Calculations on Au2In3Ag (space group R3m, no. 160) with mBEEF (remark: doubtful: it includes the strain energy of another functional's geometry) yield an E_f of -0.3 eV per atom. Calculations on BaLiCu2 (space group R3m, no. 160) with SOGGA (remark: doubtful: it includes the strain energy of another functional's geometry) yield an E_f of 0.1 eV per atom. With PBEsol, we obtain for ordered Ba0.5Sr0.5GaSi (space group P4mm, no. 99) an electronic DOS in a window of about ±0.2 eV centered on the Fermi energy of 0.433 states/eV per atom, a direction-averaged Drude plasma frequency of 4.804 eV, a Drude plasma frequency for light polarized in the basal plane of 5.748 eV, a Drude plasma frequency for light polarized along c of 1.780 eV, a direction-averaged ρλ of 17.85 10⁻¹⁶ Ω m² and a basal-plane ρλ of 12.91 10⁻¹⁶ Ω m². With PBEsol, we obtain for ScCu4Al (space group F-43m) (remark: without LO-TO splitting) a highest optical phonon frequency at Γ of 347 cm-1.